Task: estimate the DFT-PBEsol result for B20 CoSi (P213) (-0.5% biaxial strain in the (001) plane).
Answer: lowest optical phonon at the zone centre (negative if imaginary) 204.8 cm⁻¹

Q: What does PET-OMAD-S (machine-learned potential) give for Zn3Mg2O5 (Imm2, No. 44) (-1.5% (001) biaxial strain)?
A: The energy relative to the unstrained cell is 1.833 meV/atom and the mean in-plane stress, positive in tension is -1.669 GPa.

Task: estimate the DFT-PBEsol result for a 2D sheet of FeVBr6 (ε_biax = +0.8% in plane) (remark: not the ground state).
Answer: density of states within about 0.2 eV of the Fermi level 1.475 states/eV per atom, spin polarisation near the Fermi level 14.03 %, largest spin moment on one atom 3.581 μB, energy relative to the unstrained cell 0.451 meV/atom and mean in-plane stress, positive in tension 0.252 N/m

Task: estimate the DFT-PBE result for YRb2Te2F (Cmmm, No. 65).
Answer: calculated smallest direct gap 1.236 eV

Task: estimate the DFT-PBE result for Al2CuNi (P4/mmm, No. 123).
Answer: bulk modulus 139 GPa

Task: estimate the DFT-PBEsol result for Ga2InAlO6 (P-3m1, No. 164) (-0.5% (0001) biaxial strain).
Answer: volume 10.6 Å³/atom

Q: What does DFT-PBE give for MgFeCr4O8 (Imm2) (+1.5% uniaxial strain along [100])?
A: The lattice constant a is 6.060 Å, the lattice constant b is 5.980 Å, the lattice constant c is 8.190 Å, the density is 4.656 g/cm³, the mean distance to the nearest neighbour is 1.989 Å and the shortest distance from Fe to its first shell of neighbours is 1.975 Å.

Q: What does PET-OMat-S (machine-learned potential) give for Zn3Hg5S7Se (P3m1, No. 156)?
A: The energy of formation is -0.34 eV/atom.

Task: estimate the MACE-MPA-0 (machine-learned potential) result for AlCuCoTi (P4mm, No. 99) (remark: doubtful: it relaxed to a cell whose proportions differ from the given one's by over 8%).
Answer: bulk modulus 144 GPa

Task: estimate the DFT (LDA) result for Cu3Ba2YO7 (Pmmm, No. 47) (-1.5% (010) biaxial strain).
Answer: density of states within about 0.4 eV of the Fermi level 0.351 states/eV per atom

Task: estimate the rev-vdW-DF2 result for PbBr2 (lead bromide) (Cmce, No. 64) (remark: without LO-TO splitting).
Answer: top optical phonon 144 cm-1

Task: estimate the DFT-PBE result for Cu2Se (Pn-3m) (remark: doubtful).
Answer: shear modulus (Hill average) 1.54 GPa, Young's modulus (Hill average) 4.58 GPa, elastic constant C11 52.07 GPa, elastic constant C12 48.89 GPa, elastic constant C44 1.51 GPa and Poisson's ratio (Hill average) 0.485